crystal & symmetry & system & theory & result \\
\hline
AlGaAsSb & R3m & +3% biaxial strain in (0001), no Poisson relaxation & DFT (PBEsol) & mean distance to the nearest neighbour 2.551 Å; shortest distance from Al to its first shell of neighbours 2.583 Å; longest distance from Al to its first shell of neighbours 2.696 Å \\
Ho₂O₂Te & P3̄m1 & constrained to the Ho₂O₂Se lattice & DFT (PBEsol) & mean distance to the nearest neighbour 2.341 Å; mean distance from the Te site to its 6 nearest neighbours 3.000 Å \\